| formula | space group | system | functional | remark | result | experimental value |
|---|---|---|---|---|---|---|
| Hf₂MoN₄Nb | P3m1 | under biaxial strain of +0.8% in the (0001) plane | PET-OMat-S (machine-learned potential) | - | V/N 11.5 Å³/atom | - |
| AgSnN | P63mc | - | SevenNet-0 (machine-learned potential) | - | minimum optical phonon frequency ω_min at the Γ point (imaginary modes negative) -41.77 cm⁻¹ | - |
| Ca₂GeO₆Zr | Amm2 | - | MACE-MPA-0 (machine-learned potential) | doubtful: it relaxed to a cell whose proportions differ from the given one's by over 8% | V/N 14.0 Å³/atom | - |
| KTiHf2O6 | Fm-3m | - | PBE | without LO-TO splitting | highest phonon wavenumber at q = 0 (without LO–TO splitting) 869 cm⁻¹ | - |
| Ge2SeTe | Pmn21 | - | r2SCAN+rVV10 | - | calculated band gap 0.50 eV | - |
| Al6AsP2Sb3 | Cm | +0.8% uniaxial strain along [001] | PBE | - | hole effective mass (harmonic mean over directions) 0.210 m0; elastic strain energy 0.511 meV atom⁻¹; uniaxial stress σ (positive in tension) 0.774 GPa | - |
| ordered In₀.₂₅Ga₀.₇₅P₀.₅As₀.₅ | Pmm2 | under biaxial strain of +0.5% in the (001) plane | GLLB-SC | - | calculated min. direct gap 1.277 eV | - |
| CoCuP₂Y | I4̄m2 | uniaxial strain ∥ [001]: -4.5%, transverse dimensions constant | PBE | - | average nearest-neighbor distance 2.398 angstrom; minimum first-shell coordination distance d_min of Y 2.954 angstrom; longest Y bond length in the first coordination shell 3.010 angstrom | - |
| CNb₂Si | P4/mmm | under biaxial strain of -2% in the (001) plane | r2SCAN | - | DOS within ~0.2 eV of EF 0.477 states/eV per atom; mean Fermi velocity ⟨vF⟩ 6.289 10⁵ m/s | - |
| In₆SSe₄Te | - | free-standing 2D crystal | PBE+D3(BJ) | - | unit-cell edge length a 4.107 angstrom; unit cell dimension b 11.57 angstrom; average nearest-neighbor distance 2.683 angstrom | - |
| NbWS2Se2 | P-6m2 | at 1.5 GPa | PBE+D3(BJ) | - | V/N 18.6 Å³/atom | - |
| LaYNb2O8 | C2 | - | PBE | - | Voigt–Reuss–Hill shear modulus 33.08 GPa; isotropic Young's modulus in the Voigt–Reuss–Hill (VRH) scheme 89.44 GPa | - |
| BaLi₂MgO₈P₂ | P3̄ | - | r2SCAN | - | CBM effective mass 0.47 m0 | - |
| Nb₂O₃Se | P3m1 | under biaxial strain of +1.5% in the (0001) plane | r2SCAN | - | DOS within ~0.2 eV of EF 0.983 states/eV per atom | - |
| AsNiO₃ | R3̄c | - | revPBE | not the ground state | E_form -0.48 eV atom⁻¹ | - |
| lanthanum aluminum oxide | Imma | lattice fixed to that of LaCoO₃ | PBEsol | - | average nearest-neighbor distance 2.017 angstrom; mean distance between the aluminum site and the 6 closest atoms 1.907 angstrom | - |
| Pt₃Se₂Te₄ | C2/m | C2/m atomic arrangement with 50% mixed pairs | PBE+D3(BJ) | - | V/N 23.0 Å³/atom | - |
| BaO₉Pb₂Sn₃ | P4/mmm | under biaxial strain of +1% in the (001) plane | MACE-MPA-0 (machine-learned potential) | - | elastic strain energy 2.362 meV atom⁻¹; mean in-plane normal stress in the tension-positive convention 2.611 GPa | - |
| NbO₄Ti | P4̄2₁m | - | PBE | - | max. atomic spin moment ms 0.216 μ_B | - |
| Li₂S₄SnSr | I4̄2m | under 3 GPa pressure | HSE06@PBE | - | calculated min. direct gap 3.589 eV | Li2S4SnSr (tetragonal, I-42m) at ambient pressure: band gap 3.1 eV |
| BaO₂Sn | P4mm | under biaxial strain of -2.25% in the (001) plane | PBE+D3 | - | V/N 18.9 Å³/atom | - |
| LuO₈Ta₂Y | P2 | - | WC | - | calculated band gap 4.02 eV | - |
| wurtzite indium(III) phosphide | P6₃mc | uniaxial strain ε = +1.6% along [11̄00] | PBE | - | elastic strain energy 1.734 meV atom⁻¹; uniaxial stress σ (positive in tension) 1.363 GPa | - |
| PbSi₂ | P3m1 | - | LDA | - | DOS within ~0.2 eV of EF 0.109 states/eV per atom | - |